First-principles data

| crystal | system | functional | remark | result |
|---|---|---|---|---|
| the reaction Mo(NH3)(CO)4* → Mo(NH3)(CO)3* + CO* on Mo/N-terminated β-Mo2N(001) | - | optB88-vdW//rev-vdW-DF2 | this method puts whole depositions too far uphill | reaction energy at infinite separation of the adsorbed species -0.20 eV |
| the reaction TaBr5* + Al* → TaBr4* + AlBr* on Al-terminated Al3Ta(110) | - | r²SCAN+rVV10//rev-vdW-DF2 | this method puts whole depositions too far uphill; the surface itself rearranges | reaction energy at infinite separation of the adsorbed species -0.72 eV |
| CCOH* → CCO* + H* on Cu(111) | - | optB88-vdW//rev-vdW-DF2 | not checked against measurements | reaction energy at infinite separation of the adsorbed species -1.05 eV |
| CHNH* → HCN* + H* on W(110) | - | r²SCAN+rVV10//rev-vdW-DF2 | not checked against measurements | reaction energy at infinite separation of the adsorbed species -0.91 eV |
| reaction NiCp(NO)* + H* → Ni(NO)* + CpH* on Si-terminated NiSi2(111) | - | optB88-vdW//rev-vdW-DF2 | this method puts whole depositions too far uphill | reaction energy at infinite separation of the adsorbed species -0.16 eV |
| the reaction MoBr2* → MoBr* + Br* on Si-terminated tetragonal MoSi2(112) | - | optB88-vdW//rev-vdW-DF2 | this method puts whole depositions too far uphill | reaction energy at infinite separation of the adsorbed species -0.09 eV |
| a-Si3N4 surface bearing 4.3 NH2 groups and 4.3 NH groups per nm² | reaction N-[C2H6ClSi]* + HfCl4 → N-HfCl3* + [C2H6ClSi]Cl at a full inhibitor layer of dichlorodimethylsilane (bound by SiMe2Cl2 + H* → SiC2H6Cl* + HCl; 2.6 per nm²), less one molecule per cell,, lateral cell area: 1.16 nm² | r²SCAN+rVV10 | not checked against measurements; its edge-sharing tetrahedra may be unusually reactive; one patch of a glass that a learned potential made; the slab has a lower form | ΔE, separated reactants → separated products 0.46 eV |
| borophosphosilicate glass (Si28B6P4O75, B:P:Si = 3:2:14) | reaction P=O + HF → P(F)-OH of one molecule with one P=O bond, lowest among the bonds of this kind examined | rev-vdW-DF2 on r²SCAN+rVV10 geometries | the same calculation in r2SCAN+rVV10 missed its lab check on reaction energies; the glass is a bond-switching model | ΔE_rxn (vs. free molecule + empty glass, negative = favourable) -0.40 eV |